{"compound": "CuSn₃O₄", "space_group": "#42", "method": "r2SCAN+rVV10", "remark": "doubtful", "directionally averaged hole effective mass (harmonic mean) [mₑ]": 1.133}
{"compound": "beta-quartz SiO₂", "system": "+1.5% uniaxial strain along [1-100], other dimensions held", "method": "r2SCAN+D3(BJ)", "remark": "doubtful", "directionally averaged hole effective mass (harmonic mean) [mₑ]": 2.461}
{"compound": "Y3BiO4Se2", "space_group": "Amm2", "system": "-1% biaxial strain in the (010) plane", "method": "PBEsol", "directionally averaged hole effective mass (harmonic mean) [mₑ]": 0.593, "elastic strain energy [meV per atom]": 2.141, "average of the two in-plane principal stresses (tension taken as positive) [GPa]": -1.853}
{"compound": "SnSiO4", "space_group": "P21/c", "method": "PBE", "remark": "doubtful", "directionally averaged hole effective mass (harmonic mean) [mₑ]": 1.850}
{"compound": "LuTaO₄", "space_group": "#115", "method": "r2SCAN", "directionally averaged hole effective mass (harmonic mean) [mₑ]": 1.572}
{"compound": "alpha-PbO", "space_group": "P4/nmm", "method": "LDA", "directionally averaged hole effective mass (harmonic mean) [mₑ]": 3.253}
{"compound": "Sr2BiNbO6", "space_group": "Pmm2", "method": "r2SCAN+rVV10", "remark": "doubtful", "directionally averaged hole effective mass (harmonic mean) [mₑ]": 1.137}
{"compound": "In2SeS", "space_group": "P-6m2", "method": "PBE+D3(BJ)", "directionally averaged hole effective mass (harmonic mean) [mₑ]": 0.155}
{"compound": "Mo₄Se₇Te", "space_group": "#6", "system": "+4.5% biaxial strain in the (001) plane, other dimensions held", "method": "PBE+D3(BJ)", "directionally averaged hole effective mass (harmonic mean) [mₑ]": 0.809, "elastic strain energy [meV per atom]": 49.17, "average of the two in-plane principal stresses (tension taken as positive) [GPa]": 8.123}
{"compound": "CdZn₄S₅", "space_group": "#160", "system": "+2.25% uniaxial strain along [0001]", "method": "PBEsol", "directionally averaged hole effective mass (harmonic mean) [mₑ]": 0.512, "elastic strain energy [meV per atom]": 3.470, "uniaxial stress (tension positive) [GPa]": 2.586}
{"compound": "InI", "system": "sheet, +1.6% biaxial strain in its plane", "method": "r2SCAN", "directionally averaged hole effective mass (harmonic mean) [mₑ]": 0.263}
{"compound": "ScAl3O6", "space_group": "Cm", "method": "optB86b-vdW", "directionally averaged hole effective mass (harmonic mean) [mₑ]": 2.301}
{"compound": "Mg2GeSiO6", "space_group": "Cc", "method": "PBEsol", "directionally averaged hole effective mass (harmonic mean) [mₑ]": 3.667}
{"compound": "W₃MoSe₈", "space_group": "#44", "system": "-1.5% biaxial strain in the (010) plane", "method": "GFN1-xTB (tight binding)", "remark": "doubtful", "directionally averaged hole effective mass (harmonic mean) [mₑ]": 0.927}
{"compound": "TiSi5N8", "space_group": "I-4", "system": "at 9 GPa", "method": "LDA", "remark": "doubtful", "directionally averaged hole effective mass (harmonic mean) [mₑ]": 1.551}
{"compound": "ε-Ag2V4O11", "space_group": "C2/m", "method": "PBE", "remark": "doubtful", "directionally averaged hole effective mass (harmonic mean) [mₑ]": 1.988}
{"compound": "ScCuTe₂", "space_group": "#156", "method": "PBE+U", "directionally averaged hole effective mass (harmonic mean) [mₑ]": 0.208}
{"compound": "Ga₇YP₈", "space_group": "#156", "method": "PBE", "directionally averaged hole effective mass (harmonic mean) [mₑ]": 0.309}
{"compound": "Ta₃NbO₁₀", "space_group": "#6", "method": "PBE", "remark": "doubtful: the differences between the cells may be largely numerical noise or rounding", "directionally averaged hole effective mass (harmonic mean) [mₑ]": 2.142}
{"compound": "YAlN₂", "space_group": "#166", "method": "PBEsol", "directionally averaged hole effective mass (harmonic mean) [mₑ]": 0.443, "VRH shear modulus G [GPa]": 100.9, "polycrystalline Young's modulus (Hill) [GPa]": 258.9, "elastic modulus C11 [GPa]": 349.9, "elastic modulus C12 [GPa]": 138.6}
{"compound": "InGa₇Se₇S", "space_group": "#156", "system": "+2.25% shear strain between [1-100] and [0001]", "method": "r2SCAN+D3(BJ)", "directionally averaged hole effective mass (harmonic mean) [mₑ]": 0.352, "elastic strain energy [meV per atom]": 0.353, "τ [GPa]": 0.215}
{"compound": "hexagonal WO₃", "space_group": "#191", "system": "+2% uniaxial strain along [1-100]", "method": "RPBE", "remark": "doubtful", "directionally averaged hole effective mass (harmonic mean) [mₑ]": 1.860}
{"compound": "Ca2MoWO8", "space_group": "I-4", "method": "PBE", "directionally averaged hole effective mass (harmonic mean) [mₑ]": 2.277}
{"compound": "HfTi3O8", "space_group": "Immm", "method": "r2SCAN", "directionally averaged hole effective mass (harmonic mean) [mₑ]": 2.185}